r²SCAN-D4/SMD//B3LYP-D4 run on scission of the Si-N bond of Si(OH)3-N(SiH3)2 (a Si3N4 model cluster) by OH⁻ in aqueous solution, with 3 extra explicit water molecules and 1 M etchant, via an associative route (remark: this method missed its lab check; the change with temperature is unreliable; ωB97M-V's Si-N barriers are far below those from measured etch rates) finished: lg(k/s⁻¹) per bond from Eyring theory at 80 °C and c(etchant) = 1 mol/L = 2.2
RPBE//r²SCAN+rVV10 run on F-terminated Si0.5Ge0.5(100)-(2×1) surface with one F per dimer atom, etch step (*Si)2GeF2 + F(g) → (*Si)GeF3 + *Si• (F• breaking the Ge-Si back bond, from the Ge side; once the site has reacted with 1 F2), initial first coordination shell of one Ge: F at 1.72, 1.77 Å and Si at 2.39, 2.40 Å, in-plane cell area 1.22 nm² (remark: r2SCAN+rVV10 missed its lab check on barriers; a barrierless path may exist; a lower path may exist; one random arrangement of the alloy; semilocal DFT tends to lower or remove radicals' barriers; the etchant has already bound at the start; the path was followed in a higher electronic state; the saddle may be that of another motion) finished: relative energy of the transition state, with the separated reactants as zero = -2.33 eV
r²SCAN+rVV10 run on AlCl3 on clean Ti(0001), non-dissociative adsorption, θ = 0.84 nm⁻² (remark: may include a change of the slab's magnetic state; the slab's magnetism is unchecked; the slab's magnetism is probably much exaggerated; at best metastable, as a reacted form is lower in r2SCAN+rVV10; some Bader basins are ill defined) finished: Q_Bader(adsorbate), net = -1.36 e
CCSD(T)//ωB97X-D3(BJ) run on gas-phase dissociative electron attachment e⁻ + YHEt2 → YHEt + C2H5⁻ (remark: not checked against measurements) finished: E_th (thermochemical, 0 K) = 3.11 eV